Simulation summary

## a-Si$_{3}$N$_{4}$ surface bearing 4.3 NH$_{2}$ groups and 4.3 NH groups per nm², reaction N-H* + MoCp2H2 → N-MoH(C5H5)2* + H2 (MoCp2H2 = bis(cyclopentadienyl)dihydridomolybdenum) at a full inhibitor layer of acetylacetone (enol) (bound by Hacac + NH2* → C5H7O2* + NH3; 3.4 per nm²), less one molecule per cell,, slab cell with a surface area of 1.16 nm²
r2SCAN+rVV10 results
remark: a spectator ligand has slipped on or left its metal; an unconfirmed saddle; one patch of a glass that a learned potential made; the slab has a lower form
partial charge of the reacting N atom at the transition state from Bader analysis: -1.70 e
partial charge of the reacting Mo atom at the transition state from Bader analysis: 1.48 e